ordered Mg<sub>0.4</sub>Zn<sub>0.6</sub>O (#44) (-1.5% uniaxial strain along [100]) was studied in MACE-MPA-0 (machine-learned potential), where its average volume per atom equals 12.2 Å³ per atom. Within PET-OMAD-S (machine-learned potential), TaWMoAs3 (P3m1) is found to have an average volume per atom of 16.2 Å³ per atom.